neutral Y atom interacting with a neutral Cd atom in vacuum, lowest-energy spin-unrestricted solution found; scalar-relativistic r²SCAN; number of excess majority-spin electrons at a distance of 1.3 Å: 3; number of excess majority-spin electrons at a distance of 1.4 Å: 3; number of excess majority-spin electrons at a distance of 1.5 Å: 3; number of excess majority-spin electrons at a distance of 1.6 Å: 3; number of excess majority-spin electrons at a distance of 1.8 Å: 3; number of excess majority-spin electrons at a distance of 2 Å: 3
4H-silicon carbide, Sc substituting for Si, defects of charge -1 on quasi-cubic Si sites of the 4H lattice, mean over crystal directions, ignoring scattering by free carriers; PBEsol (partly with r²SCAN force constants) + T-matrix and Boltzmann transport (remark: the same calculation in r2SCAN missed its lab check on dopants that give free carriers; the defect's scattering is probably a little low; from a small supercell, whose images affect the defect strongly); defect concentration for a 10% reduction in lattice thermal conductivity at room temperature: 3.5e+18 cm^-3; defect concentration for a 50% reduction in lattice thermal conductivity at room temperature: 8.2e+19 cm^-3
amorphous form of In<sub>2</sub>O<sub>3</sub>, In atom (bonded to 6 O; 2.51 Å from the defect) at interstitial H (charge -1; as H on metal; nearest metals In at 1.8 Å, In at 2.0 Å, In at 2.5 Å, In at 3.3 Å and In at 3.7 Å); LAK on r²SCAN geometries (remark: such values missed their lab check, which had only other elements; a learned potential made the glass; usually not the lowest form at this charge; the sign means little, as η is near 1); ¹¹⁵In nuclear quadrupole coupling constant (C_Q): -201 MHz
the hcp Ru(0001) / Al2Mo-terminated R-3c Al5Mo(0001) junction, listed from the bottom up, matched at 3:1 surface cells, strained by up to 2.3%, close-packed rows parallel; DFT (r2SCAN) (remark: an idealized interface); interfacial layer separation between the bottom Ru and the top Al<sub>5</sub>Mo: 2.17 angstrom; shortest interfacial Ru–Al bond length, lower Ru to upper Al<sub>5</sub>Mo: 2.62 angstrom; shortest interfacial Ru–Mo bond length, lower Ru to upper Al<sub>5</sub>Mo: 2.83 angstrom
near-interfacial V_O defect with one N atom added, a-HfO<sub>2</sub> on a-In<sub>2</sub>O<sub>3</sub>, in the amorphous HfO<sub>2</sub>, 0.0 Å away from interface 1; TASK (remark: one site in one model; includes a wider rearrangement of the stack; the same calculation in HSE06 missed its lab check); thermodynamic transition level ε(+4/+3) relative to the valence band maximum of amorphous In<sub>2</sub>O<sub>3</sub>: 0.99 eV; thermodynamic transition level ε(+3/-1) relative to the valence band maximum of amorphous In<sub>2</sub>O<sub>3</sub>: 0.90 eV
the aqueous cleavage of the Ge-Si bond of Ge(OSiH3)(SiH3)2-SiH3 (a cluster model of SiGe under its native oxide) by water, 3 further explicit waters, in pure water, direct path with no adduct; ωB97M-V/C-PCM//B3LYP-D4 (remark: this method missed its lab check; ωB97M-V's barriers for Ge and SiGe are far above those from measured etch rates); effective activation Gibbs energy at 25 °C (maximum rise above the lowest preceding minimum, reactants included): 171.8 kJ mol⁻¹; per-bond log10 TST rate (rate in s⁻¹) in water alone at T = 25 °C: -17.3
amorphous Al2O3 with 7.2 OH per nm², reaction [C2H5O]* + Mo(NtBu)2(NMe2)2 → NMe2* + [C2H5O]Mo(NtBu)2(NMe2) (Mo(NtBu)2(NMe2)2 = bis(tert-butylimido)bis(dimethylamido)molybdenum) at a full inhibitor layer of ethanol (bound by EtOH + OH* → C2H5O* + H2O; 5.4 per nm²), 1.11 nm² cell; HSE06-D3(BJ)//r²SCAN+rVV10 (remark: not checked against measurements; from a constrained structure, not a true saddle; one patch of a glass that a learned potential made; the constraint may raise the top; the products lie above the transition state; the slab has a lower form); ΔE<sub>TS</sub> (vs. separated reactants): 1.17 eV
carbon-depositing step CHC* → CH* + C* on the (111) face of platinum; harmonic transition-state theory on r²SCAN+rVV10//rev-vdW-DF2 (remark: the same calculation in rev-vdW-DF2 missed its lab check on barriers); log10(k<sub>f</sub>/s⁻¹) at 200 °C: 6.3; log10(k<sub>f</sub>/s⁻¹) at 300 °C: 7.4; log10(k<sub>f</sub>/s⁻¹) at 400 °C: 8.1; log10 of the backward rate constant in site⁻¹ s⁻¹ at 300 °C and unit coverages: -0.9
the gas-phase reaction TaF4(NEtMe) → TaF4 + NEtMe; a collision-limit estimate on ωB97M-V//PBE0-D3(BJ) (remark: not checked against measurements); log10(k∞,max/s⁻¹) at 200 °C: -19.2; log10(k∞,max/s⁻¹) at 300 °C: -12.4; log10(k∞,max/s⁻¹) at 400 °C: -7.7
bare Ir(111), reaction H2O → OH* + H* (dissociative adsorption), 1.02 nm² cell; r²SCAN+rVV10 (remark: not checked against measurements); reactant adsorption energy (negative if bound): -0.65 eV; reaction energy relative to the separated reactants: -0.20 eV; E(product, best site found) − E(separated reactants): -0.32 eV
the gas-phase dissociation RuOF⁻ → RuF⁻ + O; ωB97M-V//ωB97X-D3(BJ) (remark: not checked against measurements; a ground state's spin is unsure); ΔE<sub>diss</sub>(0 K): 5.71 eV
Cu(111) (clean surface), C atom (bonded to 3 H and Al; one of 2 alike) of intact adsorbed AlMe2F, coverage = 1.14/nm2; PBEsol ΔSCF on r²SCAN+rVV10 geometries (remark: not checked against measurements); core-level C 1s binding-energy shift (relative to C bonded to 3 H and Al in gaseous AlMe2F, after adding the adsorbate-free surface's work function): -2.27 eV
aqueous Si–N cleavage of the Si(OH)<sub>3</sub>-NHSiH<sub>3</sub> cluster model of SiN_x with water as the reactant and NH<sub>3</sub> as the promoter, with 3 extra explicit water molecules and 1 M etchant, via an associative route; ωB97M-V/SMD//B3LYP-D4 (remark: this method missed its lab check); E<sub>elec</sub>(RC) rel. to isolated reactants: -50.0 kJ mol⁻¹; electronic energy of the first transition state (Si-O bond formation) relative to the separated reactants: -13.0 kJ mol⁻¹; electronic energy of adduct IM1 with respect to the separated reactants: -19.0 kJ mol⁻¹; electronic energy of TS2 (H transfer) relative to the separated reactants: -14.3 kJ mol⁻¹; electronic energy of the second reaction intermediate (adduct) measured from the reactants at infinite separation: -41.1 kJ mol⁻¹; electronic energy of TS3 (H transfer) relative to the separated reactants: -11.0 kJ mol⁻¹
cleavage of the Si–O bond in Si(OSiH<sub>3</sub>)<sub>2</sub>(CH<sub>3</sub>)-OSiH<sub>3</sub>, a molecular model of low-k organosilicate glass, by aqueous HCl, 3 additional explicit water molecules, 1 M preassociated etchant, direct pathway without adduct formation; ωB97M-V/SMD//B3LYP-D4 (remark: this method missed its lab check); E<sub>elec</sub>(RC) rel. to isolated reactants: -25.6 kJ mol⁻¹; electronic energy of the transition state relative to the separated reactants (Si-Cl forms, Si-O breaks and 2 H transfers): 31.4 kJ/mol; ΔE<sub>el</sub>(separated reactants → product complex): 16.8 kJ mol⁻¹
amorphous mixed oxide of indium, gallium and zinc in the atomic proportions 2:1:2, Zn atom (bonded to 4 O; 3.28 Å from the defect) at interstitial H (charge -1; as a hydroxyl; nearest metals Zn at 2.6 Å, In at 2.7 Å, In at 2.7 Å, In at 2.8 Å and Zn at 3.0 Å); LAK on r²SCAN geometries (remark: such values missed their lab check; a learned potential made the glass; metals trap two of the electrons, and in HSE06 such forms are almost never as stable as charge +1; includes a lasting rearrangement of the glass); ⁶⁷Zn quadrupolar coupling constant C_Q: 32.1 MHz
the gas-phase dissociative electron attachment e⁻ + HfCl3(OMe) → HfCl3⁻ + OCH3; CCSD(T)//ωB97X-D3(BJ) (remark: not checked against measurements); thermodynamic threshold (T = 0 K): 4.00 eV